Calculations on rhombohedral titanium diselenide in R-3m with MS-PBEl (remark: doubtful: it includes the strain energy of another functional's geometry) yield an E_f of -1.13 eV/atom.

With hybrid DFT (HSE06), we obtain for tetragonal Hf2MnPt9 in P4/mmm (ferromagnetically ordered) (remark: doubtful: it includes the strain energy of another functional's geometry) an E_f of -1.06 eV/atom.

With rSCAN, we obtain for triclinic BeAg2SnTe3S in P1 an E_f of -0.30 eV/atom.

With DFT (r2SCAN), we obtain for antiperovskite Cr3SnN an E_f of -0.24 eV/atom.

With SOGGA, we obtain for orthorhombic Zr2NbNi4Si4 in Imm2 (remark: doubtful: it includes the strain energy of another functional's geometry) an E_f of -0.93 eV/atom.

Calculations on hexagonal Nb4Zn3 in P6/mmm with SOGGA yield an E_f of -0.14 eV/atom.

Calculations on tetragonal CaCoNiSi2 in I-4m2 with DFT (PBEsol) yield an E_f of -0.67 eV/atom.

With WC, we obtain for monoclinic Pb3CdSeTe3 in Cm (remark: doubtful: it includes the strain energy of another functional's geometry) an E_f of -0.36 eV/atom.

Calculations on rhombohedral InSbSeTe2 in R-3m (R-3m ordered phase, 33% dissimilar pairs) with SOGGA11 (remark: doubtful: it includes the strain energy of another functional's geometry) yield an E_f of -0.21 eV/atom.

With DFT (PBEsol), we obtain for hexagonal DyFe3B2 in P6/mmm an E_f of -0.45 eV/atom.

Calculations on monoclinic Pd2AuIn4 in C2/m with vdW-DF3-opt1 yield an E_f of -0.35 eV/atom.

Calculations on tetragonal Rh2CoNiAl4 in P4mm with hybrid DFT (HSE06) yield an E_f of -1.01 eV/atom.

With AM05, we obtain for cubic Na2IrBr6 in Fm-3m an E_f of -0.79 eV/atom.

With rVV10, we obtain for monoclinic BiAsTe3 in C2/m an E_f of -0.08 eV/atom.

Calculations on tetragonal CsTl2NbSe4 in I-42m with hybrid DFT (HSE06) yield an E_f of -0.88 eV/atom.

Calculations on tetragonal ZrCoNi2Al4 in P4/mmm with DFT (PBEsol) yield an E_f of -0.48 eV/atom.

Calculations on orthorhombic TaRuCoPt in Pmmm with rSCAN (remark: doubtful: it includes the strain energy of another functional's geometry) yield an E_f of -0.40 eV/atom.

Calculations on tetragonal CdCuZn2Se4 in I-42m with DFT (PBEsol) yield an E_f of -0.46 eV/atom.

Calculations on Mn7Fe in Fm-3m with MS-PBEl (remark: doubtful: it includes the strain energy of another functional's geometry) yield an E_f of 0.28 eV/atom.

Calculations on monoclinic Ta2Re4Mo in C2/m with r²SCAN+SOC yield an E_f of -0.14 eV/atom.

With DFT (r2SCAN), we obtain for orthorhombic Au4CuGa in Cmmm an E_f of -0.08 eV/atom.

With PET-OMat-S (machine-learned potential), we obtain for cubic PdNi3S4 in P-43m an E_f of -0.18 eV/atom.

With DFT-LDA, we obtain for monoclinic Mg2SnCdS4 in C2/m (remark: doubtful: it includes the strain energy of another functional's geometry) an E_f of -1.03 eV/atom.

Calculations on trigonal SrIr2O6 in P-31m with MACE-MPA-0 (machine-learned potential) yield an E_f of -1.45 eV/atom.

With DFT (PBEsol), we obtain for trigonal MgAl2TiO6 in P-3m1 an E_f of -2.91 eV/atom.

With TPSS, we obtain for trigonal Sn2GeTe6 in P-3m1 (remark: doubtful: it includes the strain energy of another functional's geometry) an E_f of -0.08 eV/atom.

Calculations on tetragonal MoAg4 in I4/mmm with PBEsol+D3(BJ)-ATM yield an E_f of 0.22 eV/atom.

Calculations on cubic LiTaIrAl in F-43m with DFT-LDA yield an E_f of -0.70 eV/atom.

Calculations on cubic zirconia with DFT (r2SCAN) yield an E_f of -3.75 eV/atom. When ZrO2 (monoclinic, P21/c) is measured, the formation enthalpy is -1100 kJ/mol (298 K).

Calculations on hexagonal niobium monoxide in P-6m2 with DFT (PBEsol) yield an E_f of -1.57 eV/atom. Measurements on NbO (Pm-3m) find a formation enthalpy of -405.8 kJ/mol, or -2.103 eV/atom (298 K).

Calculations on triclinic C9H8BrNO in P-1 with rVV10 yield an E_f of -0.13 eV/atom.

Calculations on orthorhombic Ti8P2Sb5As in Fmm2 with mBEEF (remark: doubtful: it includes the strain energy of another functional's geometry) yield an E_f of -0.67 eV/atom.